- rhombohedral Au2InSn(11-20) (space group #160), film 5.9 angstroms in thickness: PET-OMat-S (machine-learned potential) surface energy 0.48 J/m^2
- SrCaGa2 (space group Amm2), (110) surface, 9.1 Å film: MS-PBEl calculated energy gap 0.00 eV